{"compound": "beta-Ga2O3", "space_group": "C2/m", "system": "Se on O's site, charge +2, on the O site with 3 Ga at 1.84 to 1.94 Å, atom: Ga with 3 O at 1.80 to 1.84 Å and 1 Se at 2.35 Å, 2.4 Å from the defect", "method": "r2SCAN", "ground-state Bader charge of Ga [e]": 1.79, "Bader charge difference Δq of Ga (defective minus pristine crystal) [e]": -0.12}
{"compound": "clean GaN(10-10) surface", "system": "surface Ga atom (bonded to 4 N, and to Al of the adsorbate; 1.1 Å below the adsorbate-free surface's top heavy atom) beside reacted AlMe3 (split into CH3Al (on Ga and N) and 2 × CH3 (on Ga)), areal coverage of 1.01 per square nanometer", "method": "r2SCAN on r2SCAN+rVV10 geometries", "remark": "other products may be lower", "ground-state Bader charge of Ga [e]": 1.56, "Bader charge on Ga in the core-hole state, including the charge of the hole [e]": 1.87}